Task: estimate the HSE06//r²SCAN+rVV10 result for the removal of one surface atom as In(g) on InP(110) (initially clean) + 8.2 HF(ads) per nm² (cell area 1.47 nm²) (remark: not checked against measurements; a rebuilt layer, which a real surface needn't reach; an upper bound).
Answer: lowest removal energy found among the sites, with any ligands supplied by the surface 4.80 eV

Q: What does HSE06 on r²SCAN geometries give for an O atom (bonded to 2 Ga and 1 Zn at 1.84 to 1.92 Å) (the higher in coupling of 2 such) in amorphous In-Ga-Zn oxide (In:Ga:Zn = 1:3:2) (defect-free, quenched sample 5) (remark: such values missed their lab check; a learned potential made the glass)?
A: The ¹⁷O quadrupolar coupling constant C_Q is 4.98 MHz.

Task: estimate the RPBE-D3//r²SCAN+rVV10 result for GaEt3 adsorbed on bare wurtzite ZnO(10-10) (molecularly adsorbed at 0.75 per nm²) (remark: not checked against measurements).
Answer: ΔE_ads (negative means binding) -1.99 eV

Q: What does HSE06 give for N incorporated on the O sublattice (N_{O}) in monoclinic HfO2 (O sublattice position coordinated by 3 Hf atoms, mean separation 2.08 Å, total spin magnetization 1 μB (charge state +6), 0 μB (charge state +5), metastable state of the +5 defect) (remark: it has rearranged away from the named sites; an unsure charge correction; the host itself traps this carrier about as well)?
A: The (6+/5+) level relative to the valence band maximum is 0.40 eV and the (6+/5+) level's depth below the conduction band minimum is 5.32 eV.

Task: estimate the r2SCAN result for Ir incorporated on the Ni sublattice (Ir_{Ni}) in nickel silicide NiSi2 [Fm-3m, #225] (remark: not checked against measurements).
Answer: isotropic elastic dipole (positive for lattice expansion) 6.0 eV

Q: What does ωB97M-V/SMD//B3LYP-D4 with no outer waters and a literature proton hydration energy give for the aqueous equilibrium [In(C3H4N2)(H2O)5]³⁺ ⇌ [In(C3H4N2)(OH)(H2O)4]²⁺ + H⁺ (ligand, in any protonation state: imidazole) (remark: this method missed its lab check; the method's mean absolute error on like measurements is 4.1 log units)?
A: The pK_a at 25 °C is -0.7 and the standard-state reaction Gibbs free energy (25 °C) is -4.2 kJ/mol.

Q: What does rev-vdW-DF2 give for CH3N(CH)CH/Ir(111) (remark: this method missed its lab check)?
A: The formation energy relative to CH4(g), NH3(g) and H2(g) is 2.36 eV.

Task: estimate the HSE06 result for m-Hf0.5Zr0.5O2 (space group P21/c) with substitutional Y at 12.5% and Ge at 6.25% of cation sites plus charge-compensating vacancies at 3.12% of O sites (zero stress, one Hf13Zr13Y4Ge2O62 special quasirandom structure (SQS)) (remark: not checked against measurements).
Answer: ⟨ε∞⟩ 4.22

Task: estimate the r²SCAN+rVV10 result for a shorted capacitor of wurtzite GaN (0001) between C-ended TaC(111) electrodes (8 cation planes thick, rock-salt TaC strained to fit the film, single domain) (remark: not checked against measurements; an interface reacted).
Answer: Ez in the film (+z along the out-of-plane polarization) 5.0 MV/cm

Q: What does r2SCAN give for Si in hcp Ru at the symmetric tilt grain boundary with boundary plane (20-21) and rotation axis [1-210] (area per solute atom of 0.72 nm²) (remark: not checked against measurements; the host has moments that may be an artifact)?
A: The surface segregation energy from a substitutional site in bulk Ru, solute at its most stable site on either fracture surface (negative if bound) is -1.58 eV.

Q: What does r²SCAN+rVV10 give for the reaction O-H* + GeH4 → O-GeH3* + H2 on amorphous SiO2 with 4.1 OH per nm² (1.45 nm² cell) (remark: one patch of a glass that a learned potential made; the slab has a lower form)?
A: The final-state (FS) bond length of the new Ge–O bond is 1.81 Å.

Task: estimate the scalar-relativistic CCSD(T) result for an isolated pair of neutral N and Ag atoms (lowest electronic state found, relative to the separate atoms) (remark: not checked against measurements).
Answer: interatomic potential at 0.45 Å 917.6 eV, interatomic potential at 0.5 Å 681.8 eV, interatomic potential at 0.6 Å 374.1 eV, interatomic potential at 0.7 Å 208.6 eV, interatomic potential at 0.8 Å 120.8 eV and interatomic potential at 0.9 Å 72.44 eV